Computed values

Q: What does HSE06@PBE give for Tl3SbBr6 [Fm-3m] (same cell size and shape as Cs3SbBr6)?
A: The calculated band gap is 2.16 eV.